Formula	Case	Theory	Site spin magnetisation (Voronoi-cell integration) [electrons]
m-HfO2	F atom occupying an O lattice site, charge 0, spin 1/2, on the O site with 3 Hf at a mean 2.08 Å, about C1 symmetry, nucleus: Hf with 7 O at 2.05 to 2.24 Å, 3.38 Å from the atom with the most spin	PBEsol on HSE06 geometries	0.037